Q: What does r2SCAN give for the (100) surface of MgAl2O4 spinel (Fd-3m)?
A: The ionisation energy is 6.52 eV.

Task: estimate the r2SCAN result for the (10-2) surface of PtMoO5 (P21/c).
Answer: ionisation energy 7.47 eV

Q: What does r2SCAN+rVV10 give for the (10-14) rhombohedral Sn2TeS surface (R-3m)?
A: The ionisation energy is 4.08 eV.

Task: estimate the r2SCAN result for the (100) monoclinic Sb2O3F4 surface (C2/c).
Answer: ionisation energy 10.00 eV

Task: estimate the r2SCAN+U result for the (100) monoclinic MnCaSiO5 surface (C2/c).
Answer: ionisation energy 6.87 eV

Q: What does r2SCAN give for the (010) orthorhombic Rb2SiP2 surface (Ibam)?
A: The ionisation energy is 2.12 eV.

Q: What does r2SCAN+U give for the (0001) surface of Mn4Ta2O9 (P-3c1)?
A: The ionisation energy is 4.37 eV.

Task: estimate the r2SCAN result for a (11-20)-oriented surface of rhombohedral ZnGaF3 (zinc gallium fluoride) (R-3c).
Answer: ionisation energy 7.32 eV

Q: What does r2SCAN give for the (110) cubic Ge3N4 surface (I-43d)?
A: The ionisation energy is 5.78 eV.

Task: estimate the r2SCAN result for the (010) orthorhombic Re2Ta2Ba3K2O13 surface (Cmcm).
Answer: ionisation energy 1.05 eV

Q: What does r2SCAN+rVV10 give for the (101) tetragonal Cu2GeSb2S6 surface (P-42c)?
A: The ionisation energy is 5.18 eV.

Task: estimate the r2SCAN+rVV10 result for the (001) surface of SrHfS4 (P21).
Answer: ionisation energy 5.91 eV

Task: estimate the r2SCAN result for the (11-20) rhombohedral BeB2O4 surface (R-3).
Answer: ionisation energy 5.81 eV

Task: estimate the r2SCAN+rVV10 result for the (001) surface of SnTaO2N (P-1).
Answer: ionisation energy 4.98 eV

Q: What does r2SCAN give for a (01-12)-oriented surface of rhombohedral SrO2 (strontium oxide) (R-3)?
A: The ionisation energy is 3.88 eV.

Q: What does r2SCAN+rVV10 give for the (100) monoclinic SrP2O6 surface (P21)?
A: The ionisation energy is 7.57 eV.